single Zr atom on freestanding pristine monolayer GaSe (adsorbed state, 64-atom supercell of the sheet) was studied in HSE06+rVV10 on r2SCAN+rVV10 geometries, where its HOMO energy relative to the vacuum level on the atom's side equals -6.02 eV and its absolute LUMO level on the vacuum scale, atom side equals -4.03 eV. one cadmium atom on free-standing monolayer 1H-WSe2 with oxygen in place of one selenium of the upper face (landing site when arriving from above, periodic 81-atom sheet) was studied in r2SCAN+rVV10, where its HOMO energy relative to the vacuum level on the atom's side equals -5.31 eV and its absolute LUMO level on the vacuum scale, atom side equals -3.77 eV. one strontium atom on free-standing monolayer 1H-MoSe2 with oxygen in place of one selenium of the upper face (landing site when arriving from above, periodic 81-atom sheet) was studied in r2SCAN+rVV10, where its HOMO energy relative to the vacuum level on the atom's side equals -3.43 eV and its absolute LUMO level on the vacuum scale, atom side equals -3.20 eV. one Zr atom on free-standing monolayer 1T-ZrS2 with two S vacancies, one in each face and as close as they can be (where it lands, in a periodic sheet of 46 atoms) was studied in r2SCAN+rVV10, where its HOMO energy relative to the vacuum level on the atom's side equals -4.53 eV and its absolute LUMO level on the vacuum scale, atom side equals -4.32 eV. Within r2SCAN+rVV10, single Y atom on freestanding 1T-PtSe2 monolayer with two Se vacancies at nearest sites on opposite faces (adsorbed state, 46-atom supercell of the sheet) is found to have a HOMO energy relative to the vacuum level on the atom's side of -4.96 eV and an absolute LUMO level on the vacuum scale, atom side of -4.54 eV. Within r2SCAN+rVV10, one Ga atom on a free-standing 1H-MoTe2 sheet with an isolated Mo vacancy (adsorbed state, 62-atom supercell of the sheet) is found to have a HOMO energy relative to the vacuum level on the atom's side of -4.61 eV and an absolute LUMO level on the vacuum scale, atom side of -4.32 eV. one Ti atom on free-standing pristine monolayer 1H-WSe2, at 2% biaxial tension (adsorbed state, 81-atom supercell of the sheet) was studied in HSE06+rVV10 on r2SCAN+rVV10 geometries, where its HOMO energy relative to the vacuum level on the atom's side equals -3.85 eV and its absolute LUMO level on the vacuum scale, atom side equals -3.52 eV. lone Ca adatom on a suspended 1T-PtSe2 sheet, one layer thick, with a single Pt vacancy (landing site when arriving from above, periodic 47-atom sheet) was studied in r2SCAN+rVV10, where its HOMO energy relative to the vacuum level on the atom's side equals -5.50 eV and its absolute LUMO level on the vacuum scale, atom side equals -4.99 eV.